DFT results

r2SCAN+rVV10 predicts that one Cl2 molecule in densified amorphous SiO2 (at one cell's bottleneck, in a ring of 9 Si and 9 O atoms, centred 1.83 Å from the nearest atom of the undisturbed glass, closest contact Cl to O 2.48 Å, at the transition state) (remark: the glass is a bond-switching model; for the intact gas, which may also react with the glass) has a harmonic wavenumber of the guest with the glass held still (highest mode) of 520 cm-1, a harmonic wavenumber of the guest with the glass held still (2nd highest mode) of 300 cm-1, a harmonic wavenumber of the guest with the glass held still (3rd highest mode) of 260 cm-1, a harmonic wavenumber of the guest with the glass held still (4th highest mode) of 200 cm-1 and a harmonic wavenumber of the guest with the glass held still (5th highest mode) of 190 cm-1.